First-principles data

1. BaLa2MgO5 [Immm]: hybrid DFT (HSE06) ε_∞ 3.97, refractive index n 1.99, optical birefringence 0.004, R (below E_g) 0.110, electronic dipole polarizability 16.6 Å³ per formula unit
2. C12H6Li2O4 [P21/c], electrons: r2SCAN with spin–orbit coupling Seebeck coefficient α for a doping density of 1e+18/cm³ at 900 K -771 uV/K, Seebeck coefficient α for a doping density of 1e+19/cm³ at 900 K -573 uV/K, Seebeck coefficient α for a doping density of 1e+20/cm³ at 900 K -374 uV/K, Seebeck coefficient α for a doping density of 1e+21/cm³ at 900 K -171 uV/K
3. GeMgO4Zn [P4_122, no. 91]: DFT (r2SCAN) (remark: without LO-TO splitting) highest Γ-point phonon frequency 729 1/cm
4. Ag2P2O7 [C2/c]: DFT (r2SCAN) net spin moment 0.00 Bohr magnetons per atom